First-principles data

Calculations on Bi at the Se position (3-fold site) in ScSe5 (Cmcm, #63) (on 1 of 30 sublattice sites) with LDA (remark: doubtful) yield a mean density of states in a window of roughly ±0.4 eV centred on EF of 0.222 states/eV per atom.

With HSE06, we obtain for W substituting for Ta in Ta2MoPd (P4/mmm) (1 in 16) a mean density of states in a window of roughly ±0.4 eV centred on EF of 0.624 states/eV per atom.

Calculations on Ca2Zn3Al (Cm, #8) with PBEsol yield a mean density of states in a window of roughly ±0.4 eV centred on EF of 0.492 states/eV per atom.

Calculations on NbNiPt (Pmmn, #59) with MS-PBEl yield a mean density of states in a window of roughly ±0.4 eV centred on EF of 0.660 states/eV per atom.

Calculations on Sc6ZnAl5 (Cmmm, #65) with HISS yield a mean density of states in a window of roughly ±0.4 eV centred on EF of 0.337 states/eV per atom.

With PBEsol, we obtain for N substituting for C (site 1 of 2) in Zr5C4O (C2/m) (1 in 12) a mean density of states in a window of roughly ±0.4 eV centred on EF of 0.298 states/eV per atom.

Calculations on a neutral Sr vacancy in SrFe2P4 (I4/mmm, #139) (periodic cell with 28 atoms) with HSE03 yield a mean density of states in a window of roughly ±0.4 eV centred on EF of 0.431 states/eV per atom.

Calculations on La at the Sr position in SrPdAg4 (F-43m, #216) (on 1 of 4 sublattice sites) with mBEEF (remark: doubtful: the average over energy may be far from the value at the Fermi level itself, and can even change the other way) yield a mean density of states in a window of roughly ±0.4 eV centred on EF of 0.323 states/eV per atom.